Calculated properties

1. MoAu2 [Immm]: PBEsol E_f 0.29 eV/atom
2. Mg₂SnS₄ [P-3m1]: r2SCAN E_f -1.15 eV/atom
3. Cu3GaS6 [Cmmm]: MS-B86bl (remark: doubtful: it relaxed to a cell whose proportions differ from the given one's by over 8%) E_f 0.11 eV/atom
4. RuNi₃Co₂ [P3m1]: r2SCAN E_f 0.10 eV/atom
5. BaSrMgGa₂P₄ [Cm]: SevenNet-l3i5 (machine-learned potential) E_f -0.74 eV/atom
6. Rh₂In₂Sn [P-3m1]: vdW-DF3-opt1 E_f -0.40 eV/atom
7. Mn2CoCd [F-43m]: WC (remark: not the ground state; doubtful: it includes the strain energy of another functional's geometry) E_f 0.43 eV/atom
8. CsRhS₂ [R-3m]: LDA E_f -1.09 eV/atom
9. PbZn₂Se₂Te [P3m1]: PBEsol E_f -0.39 eV/atom
10. Ag4Au5Zn [P2/m]: PET-OMat-S (machine-learned potential) E_f -0.11 eV/atom
11. HfTiVS₆ [P3m1]: r²SCAN+D3(BJ) E_f -1.48 eV/atom
12. CuSn6Sb2 [P-62m]: SG4 E_f -0.04 eV/atom
13. AsS₂ [P-3m1]: SCAN+rVV10 E_f -0.07 eV/atom
14. Sr₃In₂O₅Te [P4/mmm]: SCAN (remark: doubtful: it includes the strain energy of another functional's geometry) E_f -2.29 eV/atom
15. V4CoNi3Si4 [Pmm2]: vdW-DF2 (remark: doubtful: it includes the strain energy of another functional's geometry) E_f -0.05 eV/atom
16. ScRh₂Ga₄ [R-3m]: rVV10 (remark: doubtful: it includes the strain energy of another functional's geometry) E_f -0.57 eV/atom
17. Ba2Cu2Cd2Te5 [C2/m]: SevenNet-0 (machine-learned potential) E_f -0.83 eV/atom
18. HCdOF [Pmn2₁]: LDA (remark: doubtful: it includes the strain energy of another functional's geometry) E_f -1.75 eV/atom
19. TaTiVZrS8 [P2/m]: SOGGA11 (remark: doubtful: it includes the strain energy of another functional's geometry) E_f -1.12 eV/atom
20. Mo₄Ag [I4/m]: r2SCAN E_f 0.39 eV/atom
21. Ba₄Hf₃Se₁₀ [I4/mmm]: r2SCAN E_f -1.94 eV/atom
22. Co₄VGe [Pmc2₁]: PBEsol E_f -0.22 eV/atom
23. scandium(III) telluride (Sc₂Te₃) [Fddd]: r2SCAN (remark: doubtful: it includes the strain energy of another functional's geometry) E_f -1.44 eV/atom
24. Hf₂Nb₂Si₃ [C2/m]: PET-MAD-S 1.6 (machine-learned potential) E_f -0.46 eV/atom
25. In₂Au₄SbP [I4/mmm]: SCAN+rVV10 E_f -0.09 eV/atom
26. ZrFeRhTl [F-43m]: SCAN E_f -0.19 eV/atom
27. CdCoAl₄O₈ [F-43m]: PBEsol E_f -2.43 eV/atom
28. Ru3Co2Si5 [R-3m]: MACE-MPA-0 (machine-learned potential) E_f -0.49 eV/atom
29. TaRhAl₅ [P4/mmm]: AM05 E_f -0.40 eV/atom
30. PbMg₂Zn₂SeTe₄ [Cm]: PET-OMat-S+D3(BJ) (machine-learned potential) E_f -0.57 eV/atom
31. Ni₄Mo₃WO₁₆ [C2]: vdW-DF-cx (remark: doubtful: it includes the strain energy of another functional's geometry) E_f -1.75 eV/atom
32. Cu₂SnP₂ [I-42d]: PBEsol E_f 0.05 eV/atom